First-principles data

DFT-r2SCAN run on Ca2Pd2Ge (space group Fdd2), (010) surface, ending in half a plane of Ge over Ca finished: specific surface energy = 1.10 J/m²
DFT-r2SCAN run on Au3In (space group Pmmn), (010) surface, ending in half a plane of Au over AuIn finished: specific surface energy = 0.72 J/m²
DFT-r2SCAN run on Pt₃Si (space group C2/m), (110)-oriented surface, terminated by Pt₂Si over Pt finished: specific surface energy = 1.60 J/m²
DFT-r2SCAN run on GaP₃O₉ (space group P2₁/c), (100)-oriented surface, terminated by 2 O over Ga finished: specific surface energy = 0.61 J/m²
DFT-r2SCAN run on BeP₂ (space group P4₁2₁2), (111)-oriented surface, terminated by BeP₂ over 3 P finished: specific surface energy = 0.99 J/m²
DFT-r2SCAN run on Sc₅SiS₄ (space group I4/m), (110)-oriented surface, terminated by ScS over ScS and ScSi finished: specific surface energy = 0.91 J/m²
DFT-r2SCAN run on MgMo₃S₄ (space group P-1), (100)-oriented surface, terminated by Mg over S finished: specific surface energy = 0.53 J/m²
r²SCAN+rVV10 run on Y3GaS (space group Cmcm), (001) surface, ending in half a plane of YGa over Y finished: specific surface energy = 1.29 J/m²
DFT-r2SCAN run on Sr₂Pd (space group Pnma), (001)-oriented surface, terminated by Sr over Pd, Sr and Sr finished: specific surface energy = 0.44 J/m²
DFT-r2SCAN run on LaPtAl (space group Pnma), (101) surface, ending in La over Pt finished: specific surface energy = 0.96 J/m²
DFT-r2SCAN run on La4CoSnBi (space group Cmcm), (001) surface, ending in half a plane of La over La2CoSnBi finished: specific surface energy = 0.79 J/m²
DFT-r2SCAN run on YScN2 (space group P4/mmm), (100) surface, ending in half a plane of YN over ScN finished: specific surface energy = 1.62 J/m²
r²SCAN+rVV10 run on beta-SnS (space group Cmcm), (010)-oriented surface, terminated by Sn over S finished: specific surface energy = 0.26 J/m²
DFT-r2SCAN run on Dy₂Al₃Si₂ (space group C2/m), (001)-oriented surface, terminated by half a layer of Al over Al and Dy finished: specific surface energy = 1.20 J/m²
DFT-r2SCAN run on T2-Mo₅SiB₂, (101)-oriented surface, terminated by half a layer of Si over Mo finished: specific surface energy = 3.20 J/m²
DFT-r2SCAN run on Zr₅Pb₃O (space group P6₃/mcm), (10-10)-oriented surface, terminated by Pb over Zr finished: specific surface energy = 1.31 J/m²